DFT results

- trigonal Sn6SiC [No. 156], +1.5% equibiaxial strain in (0001), other strain components zero: HSE06 N(E) within ~0.2 eV of E_F 0.183 states/eV per atom, E(ε) − E(0) 4.658 meV per atom, average of the two in-plane principal stresses (tension taken as positive) 1.720 GPa
- tetragonal Zr2TiSb [No. 123]: r2SCAN+D3(BJ)-ATM N(E) within ~0.2 eV of E_F 0.978 states/eV per atom, ⟨v_F⟩ 3.457 10⁵ m/s
- monoclinic ordered Y2Se1.5S0.5Te [No. 5]: HISS atomic volume 31.6 Å³ per atom
- rhombohedral RbGeH3 [No. 160], in the CsGeH3 lattice: PBEsol average nearest-neighbor distance ⟨d_NN⟩ 1.920 Å, Rb-site bond length averaged over the 12 nearest neighbours 3.270 Å
- monoclinic LaNi3ZnAl [No. 10]: PBEsol aggregate compressional wave velocity V_P 5.005 km/s, S-wave velocity of the polycrystalline material 2.538 km/s, Θ_D (elastic) 342.0 K
- tetragonal VPd7 [No. 139], uniaxial strain ∥ [110]: +2%, transverse dimensions constant: PBEsol (remark: without LO-TO splitting) highest optical phonon frequency at Γ 222 1/cm
- CsBeBr3 [Cmc21]: LDA (remark: doubtful: it relaxed to a cell whose proportions differ from the given one's by over 8%) atomic volume 28.7 Å³ per atom
- cubic VFe3 [No. 221], uniaxial strain ∥ [111]: +1%, transverse dimensions constant: r2SCAN (remark: doubtful) N(E) within ~0.2 eV of E_F 0.877 states/eV per atom, ⟨v_F⟩ 2.281 10⁵ m/s, near-E_F spin polarization -93.11 %, maximum spin magnetic moment on a single atom 2.424 Bohr magnetons, E(ε) − E(0) -1.070 meV per atom, uniaxial tensile stress (negative in compression) -1.742 GPa
- orthorhombic ordered Mg0.75Zn0.25O [No. 47]: r2SCAN+rVV10 atomic volume 9.3 Å³ per atom
- hexagonal WPt5 [No. 189]: HSE06 bulk modulus B_0 303 GPa
- Zn2HfO4 [Imma]: r2SCAN unit cell dimension a 5.985 Å, unit-cell edge length b 6.277 Å, c 8.744 Å, volumetric mass density 7.546 g cm⁻³, average nearest-neighbor distance ⟨d_NN⟩ 2.023 Å
- In4AlSb5 [R3m]: PET-OMAD-S (machine-learned potential) (remark: without LO-TO splitting) highest optical phonon frequency at Γ 306 1/cm
- rhombohedral ordered In0.25Ga0.75P [No. 160]: PBEsol+D3(BJ) (remark: doubtful: it includes the strain energy of another functional's geometry) E_f -0.28 eV per atom
- anti-CdI2-type Ti2O [No. 164], sheared by +1.5% between the [11-20] and [1-100] axes: PET-OMat-S (machine-learned potential) E(ε) − E(0) 0.830 meV per atom, shear stress 1.514 GPa
- tetragonal LaTaN2S [No. 99]: r2SCAN computed band gap 1.09 eV
- tetragonal TiIrRhAl6 [No. 99]: r2SCAN N(E) within ~0.2 eV of E_F 0.517 states/eV per atom
- rhombohedral ordered Mg0.2Cd0.8S [No. 160], under biaxial strain of -2.4% in the (11-20) plane: PBEsol (remark: without LO-TO splitting) highest optical phonon frequency at Γ 375 1/cm
- CaN2 [I4/mmm]: HSE06 atomic volume 12.7 Å³ per atom
- Y2C electride [No. 166], +1.6% equibiaxial strain in (0001), other strain components zero: r2SCAN computed band gap 0.00 eV [experiment: unstrained Y2C (R-3m): band gap = 0 eV (metallic, no gap)]
- orthorhombic Sr2IrRuFe2Ge4 [No. 21]: r2SCAN average nearest-neighbor distance around Ir (CN = 4) 2.475 Å
- tetragonal YNbO4 [No. 141], sheared by +4.5% between the [100] and [001] axes: HSE06+BSE binding energy E_b of the lowest-energy direct exciton 0.825 eV, first bright exciton energy E_X 5.024 eV, index of refraction at 589 nm (excitons included) 2.054
- hexagonal BaTiAs2 [No. 194]: PBEsol E_f -0.93 eV per atom
- tetragonal ZrTi5C6 [No. 123]: LDA N(E) within ~0.4 eV of E_F 0.169 states/eV per atom
- IrPb [Cmcm]: PET-OMat-S (machine-learned potential) max. Γ phonon freq. (computed cell) 156.7 1/cm